compound  symmetry  system  theory  remark  result  expt.
BaAs2O6  P-31m  -  DD-RSH-CAM with spin-orbit coupling  -  calculated band gap 7.54 eV  -
HgCd3Se4  P63mc, no. 186  -  r2SCAN+rVV10  -  energy of formation -0.60 eV/atom  -
scheelite-type lead molybdate  -  temperature: 300  derived from AMSET without the carriers' screening of phonons (r2SCAN's bands fitted to HSE06's, with spin-orbit coupling), and from the phonons' Boltzmann equation (r2SCAN)  -  peak figure of merit with electrons at 900 K for the lattice scaled from 300 K 0.58  -
HgZn2SbI3  Pmm2, no. 25  -  r2SCAN+rVV10  -  volume 35.4 Å³/atom  -
YMo(BO3)2  R-3, no. 148  temperature: 300  r2SCAN  without scattering by spins  lattice thermal conductivity in its best direction at 300 K by the Boltzmann equation in r2SCAN 12.28 W/(m K); mean lattice thermal conductivity with one isotope of each element at 300 K by the Boltzmann equation in r2SCAN 11.96 W/(m K); lattice thermal conductivity along a at 300 K by the Boltzmann equation in r2SCAN 12.28 W/(m K); lattice thermal conductivity along b at 300 K by the Boltzmann equation in r2SCAN 12.28 W/(m K); lattice thermal conductivity along c at 300 K by the Boltzmann equation in r2SCAN 10.68 W/(m K)  -
RhSiTe  Pbca, no. 61  -  HSEsol  -  energy of formation -0.77 eV/atom  -
(010) SrGe7N10 surface  Pc, no. 7  -  r2SCAN  -  surface energy 1.50 J/m2  -
Ag2Hg2GaAsSe6  Cm  (111) surface  r2SCAN+rVV10  -  surface energy 0.34 J/m2  -
Cs2CdGeSe4  C2/c, no. 15  -  r2SCAN+rVV10  -  energy of formation -0.99 eV/atom  -
Sr4Ta3VO12  Im-3m, no. 229  -  r2SCAN  the magnetic order is undecided  largest atomic moment 1.78 μB; magnetisation 0.09 T; size of the spin polarisation at Fermi level 100 %; lead of parallel spins over the best other order 1 meV per magnetic atom  -
MgVSiO4  Pnma, no. 62  -  r2SCAN+U  -  bulk modulus 136 GPa  -
iron monosilicide (FeSi)  Pm-3m, no. 221  -  r2SCAN  -  net moment 0.00 μB/atom  FeSi (phase not stated): saturation moment per atom = 0.1 μB (5 K, disordered alloy, per Fe atom, magnetisation measurements)
Gd8Sc8W7TeO48  P1, no. 1  -  Meep, on r2SCAN with the gap of HSE06  -  wire-grid extinction ratio at 193 nm 39.5 dB; wire-grid transmittance at 193 nm 29 %  -
CdAsP  P41212  temperature: 600, bands: hse06, carriers: electrons, doping: 19  AMSET without the carriers' screening of phonons (r2SCAN's bands fitted to HSE06's, with spin-orbit coupling)  -  Seebeck coefficient with 10¹⁹ electrons per cm³ at 600 K by AMSET -453 μV/K; peak power factor with electrons at 600 K by AMSET 35.6 μW/(cm K²); peak power factor with electrons at 600 K by AMSET along the best axis 47.6 μW/(cm K²); ratio of the best axis's peak power factor with electrons at 600 K by AMSET to the worst axis's at that doping 4.1; peak figure of merit with electrons at 600 K for an assumed lattice 1.11  -
Hf3Sn5S12  R-3m, no. 166  element: Sn  r2SCAN+rVV10, calibrated  -  isomer shift of ¹¹⁹Sn 1.94 mm/s  -
Sc9Al3O2  P-3m1, no. 164  -  r2SCAN  -  density 3.36 g/cm³; energy above competing phases 18 meV/atom; cohesive energy 4.95 eV/atom; states at Fermi level 0.62 per eV per atom  -
Hg3Sn  Pm-3m  -  r2SCAN+rVV10  -  net moment 0.00 μB/atom  -
Ni2Ga3Ge  Pnma, no. 62  -  r2SCAN  -  calculated band gap 0.00 eV  -
LaSc7O12  R3, no. 146  no spin  r2SCAN+U  -  energy of formation -3.88 eV/atom  -
Be7SiN6  Pmm2, no. 25  temperature: 300  Boltzmann equation in the hybrid HSE06  -  mean lattice thermal conductivity at 300 K by the Boltzmann equation in HSE06 46.40 W/(m K); lattice thermal conductivity in its worst direction at 300 K by the Boltzmann equation in HSE06 34.08 W/(m K); ratio of the best direction's lattice thermal conductivity to the worst's at 300 K by the Boltzmann equation in HSE06 1.91; mean width of the phonons, as a share of their frequency, at 300 K by the Boltzmann equation in HSE06 0.64 %; share of the lattice thermal conductivity that is tunnelling between modes at 300 K by the Boltzmann equation in HSE06 1.06 %  -
tetragonal TlS  I4/mcm  (100) surface  r2SCAN+rVV10  -  surface energy 0.35 J/m2  -
Ni2In2O7  Fd-3m, no. 227  -  r2SCAN+U  -  calculated least direct gap 1.43 eV  -
Ni3Ga2Ge  P6/mmm, no. 191  spin-orbit: if heavy  r2SCAN  -  phonon-limited resistivity at 300 K along the best direction 4.90 μΩ cm; ratio of the highest to the lowest resistivity by direction 4.42; phonon-limited resistivity at 77 K by Ziman's formula in r2SCAN, with any correction for spin-orbit coupling 1.52 μΩ cm; rise of the phonon-limited resistivity with temperature at 300 K in r2SCAN, with any correction for spin-orbit coupling 0.366 % per K; Drude lifetime of the electrons at 300 K in r2SCAN, with any correction for spin-orbit coupling 16.0 fs; plasma energy in r2SCAN, with any correction for spin-orbit coupling 5.50 eV  -
CaPb4Se5  P4/nmm, no. 129  -  r2SCAN+rVV10  -  shear modulus 31 GPa; Young's modulus 78 GPa  -